DFT (PBEsol) run on Mn₂Ag₅Sb (I4/mmm, no. 139), using the Pd₅Mn₂Sb cell parameters finished: net magnetic moment μ = 0.00 Bohr magnetons per atom
r2SCAN meta-GGA run on IrZrSr₂O₆ (C2/m, no. 12), at 4 GPa finished: net magnetic moment μ = 0.10 Bohr magnetons per atom